DFT results

BO$_{3}$PSr$_{3}$ (P6$_{3}$/mmc)
functional: GGA-PBE
magnetic moment per atom: 0.00 Bohr magnetons per atom

Be$_{3}$MgN$_{8}$Si$_{4}$ (P2$_{1}$)
functional: GGA-PBEsol
ΔE$_{f}$: -1.30 eV per atom

Ag$_{2}$Cs$_{12}$S$_{5}$ (Imm2)
functional: GGA-PBE
ΔE$_{f}$: -0.77 eV per atom

Mo$_{2}$Nb$_{4}$SeTi$_{3}$ (Cmcm)
functional: r²SCAN
magnetic moment per atom: 0.00 Bohr magnetons per atom